First-principles data

| formula | system | functional | remark | ΔG(lower → upper point) at T = 25 °C using the barrier-determining pair from ωB97M-V [kJ/mol] |
|---|---|---|---|---|
| Si–H bond of SiH2(GeH3)–H, a SiGe cluster model, cleaved by acid hydrolysis with H3O⁺ in water | 3 further explicit waters, etchant at 1 mol/L, direct path with no adduct | B3LYP-D4/C-PCM | this method missed its lab check; probably too high, as the hydronium must stay beside the bond | 139.9 |
| reaction of aqueous F⁻ and NH4⁺ with SiH2(SiH3)-H that breaks its Si-H bond (a cluster representing silicon) | 3 further explicit waters, etchant at 1 mol/L, its parts already together, associative path | B3LYP-D4/C-PCM | this method missed its lab check | 106.4 |